Computed values

Compound; Space group; System; Method; Lattice parameter a [angstrom]; Cell length b [angstrom]; Cell length c [angstrom]; Crystallographic density Dx [g/cm^3]; Average distance from each atom to its closest neighbor [angstrom]; Smallest first-neighbour distance of silver [angstrom]
Ag₅CuSn₂; Pmm2; -1% isotropic strain within the (100) plane; DFT-PBE; 4.849; 5.865; 5.215; 9.407; 2.899; 2.861